First-principles data

A15 Nb3Ge by DFT-r2SCAN -> G 58 GPa, modulus of elasticity in tension 158 GPa